Task: estimate the PBEsol on r2SCAN+rVV10 geometries result for (001)-oriented polar orthorhombic ZrO2 (space group Pca2_1) between short-circuited titanium-terminated TiN(111) electrodes (8 cation planes thick, rock-salt TiN strained to fit the film, abrupt single-domain model, polarization counted from cubic fluorite, polarized from bottom to top, with one O moved from the film's outermost layer into the electrode at the bottom interface, one per 80 Å², neutral cell) (remark: the same calculation in r2SCAN+rVV10 missed its lab check; an electrode reconstructed; the defect may be spread over several sites).
Answer: energy change on moving that oxygen atom into the electrode 0.49 eV